Simulation summary

MnFeNi$_2$ (space group Pmmm), (010) plane strained biaxially by +0.75% by GGA-PBEsol → cell length a 2.495 Å, lattice parameter b 3.508 Å, length of lattice vector c 4.986 Å, mass density 8.680 g/cc, nearest-neighbor distance averaged over all atoms 2.471 Å, smallest first-neighbour distance of iron 2.478 Å
Fe$_2$Co$_2$Al$_2$O$_9$ (space group Pbam) by PBE+U → cell length a 7.696 Å, lattice parameter b 7.781 Å, length of lattice vector c 5.968 Å
Fe$_2$Co$_2$N (space group P4/mmm), (001) plane strained biaxially by -1.2% by GGA-PBE → cell length a 3.738 Å, length of lattice vector c 3.712 Å, mass density 7.796 g/cc, nearest-neighbor distance averaged over all atoms 2.017 Å, smallest first-neighbour distance of cobalt 1.856 Å, maximum distance from Co to its first-shell neighbors 2.643 Å
MoSSe, sheet by GGA-PBEsol → cell length a 3.203 Å, lattice parameter b 5.537 Å, nearest-neighbor distance averaged over all atoms 2.430 Å, geometric thickness (center to center of the outermost atoms) 3.429 Å, smallest first-neighbour distance of molybdenum 2.385 Å, maximum distance from Mo to its first-shell neighbors 2.520 Å
TaOTe (space group Pmn2$_1$) by GGA-PBEsol → cell length a 3.547 Å, lattice parameter b 5.336 Å, length of lattice vector c 5.592 Å, mass density 10.18 g/cc, nearest-neighbor distance averaged over all atoms 2.292 Å
FeMn$_2$Pb$_2$O$_8$ (space group P2$_1$/m) by PBE+U → cell length a 7.501 Å, lattice parameter b 6.390 Å, length of lattice vector c 9.093 Å, cell angle beta (conventional cell) 113.8 degrees
ordered Zr$_{0.5}$Ti$_{0.5}$H$_2$ (space group C2/m) by GGA-PBE → cell length a 5.511 Å, lattice parameter b 3.378 Å, length of lattice vector c 5.493 Å, mass density 4.799 g/cc, nearest-neighbor distance averaged over all atoms 1.954 Å, cell angle beta (conventional cell) 104.4 degrees
Nb$_3$Co$_3$Ge$_2$Si (space group P-62m) by GGA-PBEsol → cell length a 6.198 Å, length of lattice vector c 3.667 Å, mass density 8.561 g/cc, nearest-neighbor distance averaged over all atoms 2.440 Å, smallest first-neighbour distance of cobalt 2.353 Å, maximum distance from Co to its first-shell neighbors 2.890 Å
ordered In$_{0.5}$Ga$_{1.5}$O$_3$ (space group R3), +2.4% uniaxial deformation along [0001] by GGA-PBE → cell length a 5.163 Å, length of lattice vector c 14.21 Å, mass density 6.375 g/cc, nearest-neighbor distance averaged over all atoms 1.978 Å, smallest first-neighbour distance of indium 2.118 Å, maximum distance from In to its first-shell neighbors 2.290 Å
ordered PdGe$_{0.5}$Si$_{0.5}$ (space group Pmc2$_1$), +2% uniaxial deformation along [001] by GGA-PBEsol → cell length a 3.455 Å, lattice parameter b 6.157 Å, length of lattice vector c 5.732 Å, mass density 8.539 g/cc, nearest-neighbor distance averaged over all atoms 2.461 Å, smallest first-neighbour distance of palladium 2.431 Å
PbSi$_5$N$_8$ (space group R-3m), (0001) plane strained biaxially by +1.5% by GGA-PBE → cell length a 5.786 Å, length of lattice vector c 14.31 Å, mass density 5.519 g/cc, nearest-neighbor distance averaged over all atoms 1.888 Å, smallest first-neighbour distance of nitrogen 1.812 Å, maximum distance from N to its first-shell neighbors 2.162 Å
SnPbSeTe (space group P2$_1$/m), (100) plane strained biaxially by -1.2% by GGA-PBEsol → cell length a 8.818 Å, lattice parameter b 4.320 Å, length of lattice vector c 12.27 Å, mass density 7.565 g/cc, nearest-neighbor distance averaged over all atoms 3.017 Å, smallest first-neighbour distance of tellurium 3.112 Å
InGaAl4N6 (space group Cm), -2.25% uniaxial strain along [100] by GGA-PBEsol → cell length a 11.48 Å, lattice parameter b 3.198 Å, length of lattice vector c 7.614 Å, mass density 4.625 g/cc, nearest-neighbor distance averaged over all atoms 1.904 Å, smallest first-neighbour distance of aluminum 1.851 Å
ZrSiC$_2$ (space group P6$_3$mc) by GGA-PBE → cell length a 3.380 Å, length of lattice vector c 10.90 Å, mass density 4.415 g/cc, nearest-neighbor distance averaged over all atoms 1.964 Å
Lu$_4$Ti$_3$O$_{12}$ (space group R-3) by r²SCAN → cell length a 5.381 Å, length of lattice vector c 25.31 Å, mass density 8.127 g/cc, nearest-neighbor distance averaged over all atoms 1.994 Å, smallest first-neighbour distance of oxygen 1.924 Å, maximum distance from O to its first-shell neighbors 2.202 Å
HfTa$_2$C$_3$ (space group P-3m1), -1.5% uniaxial deformation along [1-100] by GGA-PBEsol → cell length a 3.144 Å, length of lattice vector c 7.811 Å, mass density 14.19 g/cc, nearest-neighbor distance averaged over all atoms 2.222 Å, smallest first-neighbour distance of hafnium 2.267 Å, maximum distance from Hf to its first-shell neighbors 2.280 Å